DFT results

Compound	Symmetry	Case	Theory	γ_surf [J/m2]
Ga15Al16Si2As31	R3m	(01-12) surface	DFT-r2SCAN	0.97